Computed values

[r2SCAN+D3(BJ)] CaClI in C2/m, at 1 GPa: calculated minimum direct energy gap = 4.514 eV